Simulation summary

rutile TiO2 (space group P42/mnm), Ru on Ti's site, charge +1, spin 3/2, about D2h symmetry, nucleus: Ti with 6 O at 1.90 to 2.00 Å, 3.01 Å from the atom with the most spin, mean of 2 alike; PBEsol on HSE06 geometries (remark: not checked against measurements); CQ(⁴⁷Ti) -13.2 MHz